* CdSb2Se2S2 in C2/m, No. 12: r2SCAN+D4 calculated smallest direct gap 1.61 eV
* 4Hb-TaS2 in P6_3/mmc, No. 194: r²SCAN root mean square Fermi velocity 4.24 10⁵ m/s, Drude plasma frequency for E ∥ a 4.25 eV, b-axis plasma frequency 4.25 eV, ω_p (E ∥ c) 1.10 eV, average plasma frequency parallel to the layers calculated with r2SCAN 4.25 eV
* KNaSb2Se2S2 in P1, No. 1: r2SCAN+rVV10 formation energy -0.78 eV/atom
* NaTi2Cl9 in P6_3/m, No. 176, temperature: 300: Boltzmann equation in r2SCAN+U+rVV10 average lattice thermal conductivity at 300 K (dispersion-corrected r2SCAN+U) 0.63 W m-1 K-1, lowest directional κ_L at 300 K (r2SCAN+U, phonon BTE) 0.54 W m-1 K-1, ratio of κ_ph along the most conductive direction to that along the least conductive (300 K, Boltzmann equation, r²SCAN+U) 1.54, r2SCAN+U BTE mode-averaged phonon linewidth normalized by frequency at 300 K 7.04 %, proportion of κ_lat due to intermode phonon tunnelling at 300 K (Boltzmann transport, r²SCAN+U) 42.80 %
* Cs2RbGaOS2 in P2_1/c, No. 14, (1 1 -1) face: r²SCAN valence band maximum below the vacuum level 3.50 eV
* Hf5Se8 in C2/m, No. 12: r2SCAN+rVV10 net spin moment 0.00 Bohr magnetons per atom
* V6GaAs in F4132: r2SCAN with the coupling to phonons r2SCAN Sommerfeld coefficient 53.45 mJ/(mol K²)
* Zn2BeTe3 in Cmc2_1, No. 36: HSE calculated smallest direct gap 2.62 eV, ρ 5.44 g cm⁻³, E_hull (compound itself excluded from the hull) 13 meV atom⁻¹
* ordered CdSb0.5As0.5 in P2_1/c, No. 14, temperature: 600, carriers: holes, doping: 19: strained cells' stresses (r2SCAN+rVV10) longitudinal elastic modulus (AMSET input) 85 GPa
* Zr2MoC3 in P-3m1, No. 164: r²SCAN net spin moment 0.00 Bohr magnetons per atom
* L21 Co2MnAl: r²SCAN maximum magnetic moment on an individual atom 2.86 μB, magnetic polarization J 1.06 T, modulus of the electron spin polarization P(E_F) 37 %, energy of the lowest non-ferromagnetic order relative to the ferromagnetic state 40 meV per magnetic atom; vs experiment: saturation magnetisation 0.988 T (bulk)
* Au2Be3 in Cmcm, No. 63, (0 1 0) face: r²SCAN WF 5.05 eV
* In4GeTe5 in I4/m: r2SCAN+rVV10 G-modulus 19 GPa, elastic modulus (E) 50 GPa
* ScRuZnH6 in F-43m, No. 216: r²SCAN mean atomic volume 7.8 A^3/atom
* cubic RuSe2: r²SCAN ρ 8.08 g cm⁻³, E_hull (compound itself excluded from the hull) -186 meV atom⁻¹, cohesive energy 4.31 eV/atom; vs experiment: density 8.25 g/cm³ (pyrite), cohesive energy 4.59 eV per atom (heats of formation)
* Zn2Be3Si5N10 in Pna21: HSE calculated smallest direct gap 6.57 eV, ρ 4.02 g cm⁻³, E_hull (compound itself excluded from the hull) 26 meV atom⁻¹